Simulation summary

When the carbon-depositing step CHCHC* → C2H2* + C* on the (100) face of rhodium is calculated with harmonic transition-state theory on optB88-vdW//rev-vdW-DF2 (remark: the same calculation in rev-vdW-DF2 missed its lab check on barriers), the log10 of the forward rate constant in s⁻¹ (200 °C) is 9.1, the log10 of the forward rate constant in s⁻¹ (300 °C) is 9.8, the log10 of the forward rate constant in s⁻¹ (400 °C) is 10.3 and the log10 of the backward rate constant in s⁻¹ (300 °C, per site at unit coverages) is -0.2.